At the r2SCAN+rVV10//rev-vdW-DF2 level, the reaction Ti(C6H6)2(g) + 2 SiHCl3(g) + 4 H2(g) → TiSi2(s) + 4/3 C6H6(g) + 2 C2H4(g) + 6 HCl(g) (remark: this method missed its lab check, putting depositions too far uphill) shows an electronic reaction energy of 3.65 eV, a reaction free energy with each gas at 1 bar (200 °C) of 2.03 eV, a reaction free energy with each gas at 1 bar (300 °C) of 1.64 eV and a reaction free energy with each gas at 1 bar (400 °C) of 1.26 eV.
At the r2SCAN+rVV10//rev-vdW-DF2 level, the formation of solid Ti<sub>5</sub>Si<sub>3</sub> via 5 Ti(N(CH<sub>3</sub>)<sub>2</sub>)4(g) + 9 SiH<sub>2</sub>Cl<sub>2</sub>(g) → Ti<sub>5</sub>Si<sub>3</sub>(s) + 6 SiHCl<sub>3</sub>(g) + 20 CH<sub>3</sub>NCH<sub>2</sub>(g) + 16 H<sub>2</sub>(g) (remark: this method missed its lab check, putting depositions too far uphill) shows an electronic reaction energy of 28.97 eV, a reaction free energy with each gas at 1 bar (200 °C) of 7.45 eV, a reaction free energy with each gas at 1 bar (300 °C) of 3.72 eV and a reaction free energy with each gas at 1 bar (400 °C) of -0.05 eV.